Calculated properties

Compound  Symmetry  Functional  Result
CuGaAlO₄  P4₁22  r²SCAN shifted to the HSE06 gap  E_onset (direct absorption, α = 1/μm) 3.84 eV; calculated absorption edge offset above Eg 0.02 eV; E_onset (direct absorption, α = 10/μm) 4.66 eV; direct contribution to the absorption coefficient at 589 nm 0.00 per μm; theoretical maximum power conversion efficiency of a 0.5 μm thick solar cell from direct absorption 0.1 %
Y₅Ru₁₉P₁₂  P6̄2m  DFT-r2SCAN  cell volume per atom 14.8 Å³/atom